Calculated properties

| Formula | Symmetry | Theory | Remark | Formation energy from the elements [eV atom⁻¹] |
|---|---|---|---|---|
| RbKBrI | P4/mmm | LDA | doubtful: it includes the strain energy of another functional's geometry | -1.91 |
| rubidium scandium sulfide RbScS₂ | R3̄m | r2SCAN+D3(BJ)-ATM | - | -2.09 |
| Zr5C4N | Immm | PET-OMat-S (machine-learned potential) | - | -1.13 |
| CsLiSeO₄ | F4̄3m | MACE-MPA-0 (machine-learned potential) | - | -1.55 |
| cesium potassium iodide Cs₂KI₃ | P3̄m1 | LDA | - | -1.98 |
| Nb2Te3 | P21/m | PET-OMat-S (machine-learned potential) | doubtful: it relaxed to a cell whose proportions differ from the given one's by over 8% | -0.44 |
| SnGePt2O8 | Immm | r²SCAN | - | -1.19 |
| IrCo4Al5 | Cmmm | PET-OMat-S (machine-learned potential) | - | -0.66 |